Simulation summary

We ran r2SCAN (VASP, relaxed, spin orbit: False) on Sb for Ge in plane 4 (site 3, with 1 Ge and 3 Si as neighbours) at a contact of amorphous Ti0.50(Si,Ge)0.50 on Si0.5Ge0.5, sample 2 and found that its segregation energy ΔE_seg vs. bulk is -0.308 eV, its electron SBH shift is -0.481 eV and its volume increase due to the dopant is 8.63 Å3.
When C hopping along NH(for O)-Si⁴⁺-O at a Si(110)/SiO2 interface, model A (around 17: Si-O-Si 135° and 117°) at -3.5% strain is calculated with HSE06, the E_f (relative to the atom in c-Si) is 3.27 eV and the ΔE of the hop is 1.83 eV.
When the C impurity occupying Si site 1 in the amorphous Ti0.50Si0.50 contact film on Si (sample 11, neighbouring atoms: 6 Ti and 2 Si) is calculated with a tunnelling model on HSE06 with spin–orbit coupling (our DFT code), the log₁₀[ρ_c/(Ω cm²)] is -9.09.
We ran a tunnelling model on HSE06 with spin–orbit coupling on sample 4 of the contact of amorphous Ti0.50(Si,Ge)0.50 on Si0.5Ge0.5 with Ge replaced by P at plane 3, site 4 (3 Ge and 1 Si neighbours) and found that its log₁₀[ρ_c/(Ω cm²)] is -9.24.
We ran HSE06 on B hopping along O-Si⁴⁺-O in amorphous SiO2, model B (around 1: Si-O-Si 117° and 130°) and found that its E_f (relative to the atom in c-Si) is 3.02 eV, its ΔE of the hop is -0.161 eV and its migration barrier height ΔE_m is 1.99 eV.
We ran r2SCAN (CP2K, on a learned potential's structure) on Cu Σ7(123) GB + S_i (site 1, 2× cell) and found that its grain boundary specific resistivity is 0.4512 fΩ m².
We ran PET-MAD (a learned potential, grain ang: 20, relaxed ang: 14) on a Σ3(111) grain boundary in Mo with O in hole 1 and found that its ΔE_seg per defect is -2.36 eV, its grain boundary energy is -0.404 J/m^2 and its excess volume per unit grain boundary area is 0.376 Å.
We ran r2SCAN (CP2K, relaxed) on the O hop along Si(0)–Si(I)–O at the SiO2/Si(111) interface (structure E, entry 21, Si–Si = 2.38 Å, Si–O–Si = 127°) strained by -1.5% and found that its E_f (relative to the atom in c-Si) is -0.852 eV and its migration barrier height ΔE_m is 5.16 eV.
When O-to-O hopping of C around Si⁴⁺ in model A of the Si(001)–SiO2 interface (site 19, Si–O–Si = 144° and 155°) is calculated with r2SCAN (CP2K, on a learned potential's structure), the E_f (relative to the atom in c-Si) is 4.04 eV and the ΔE of the hop is 0.209 eV.
When S for Ge in the film (site 7, with 4 Ti and 1 Ge as neighbours) at a contact of amorphous Ti0.50Ge0.50 on Ge, sample 2 is calculated with HSE06 with spin–orbit coupling, the segregation energy ΔE_seg vs. bulk is -3.32 eV and the electron SBH shift is -0.0227 eV.
When a Σ3(111) grain boundary in Cu with O in hole 1 and its roomy atom taken out and its tight atom taken out, in a 4-fold cell is calculated with PET-MAD (a learned potential), the ΔE_seg per defect is -0.52 eV, the grain boundary energy is 0.616 J/m^2 and the excess volume per unit grain boundary area is 0.899 Å.
We ran PET-MAD (a learned potential) on O* on +8%-strained Mg_ML/Pb/Mg(0001) and found that its E_ad of O at 1/4 ML coverage is -5.34 eV, its differential O adsorption energy from 1/4 to 1/2 ML is -5.61 eV, its ΔE_ads(O, 1/2 → 1 ML) is -5.94 eV and its perpendicular stretch frequency ν_⊥ of O adatoms at 1/4 ML is 264 cm⁻¹.
When model 2 of the Σ17(410) Mo grain boundary is calculated with LDA (CP2K, on a learned potential's structure), the grain boundary specific resistivity is 0.8177 fΩ m².
We ran r2SCAN (our DFT code) on O on the Pd(111)-supported Tc monolayer with an interlayer of Pt and found that its E_ad of O at 1/4 ML coverage is -3.78 eV, its differential O adsorption energy from 1/4 to 1/2 ML is -3.53 eV, its ΔE_ads(O, 1/2 → 1 ML) is -3.13 eV, its change in surface work function upon adsorption of 1/4 ML is -0.20 eV and its perpendicular stretch frequency ν_⊥ of O adatoms at 1/4 ML is 490 cm⁻¹.
When a (20-21) grain boundary in Ru with S in hole 1 and S in hole 2 is calculated with PET-MAD (a learned potential), the ΔE_seg per defect is -0.654 eV, the grain boundary energy is -0.0512 J/m^2 and the excess volume per unit grain boundary area is 1.15 Å.
When a Σ27(115) grain boundary in Ir with P at interstitial site 1 and Si at interstitial site 2 is calculated with PET-MAD (a learned potential), the ΔE_seg per defect is -1.40 eV, the grain boundary energy is 0.318 J/m^2 and the excess volume per unit grain boundary area is 0.823 Å.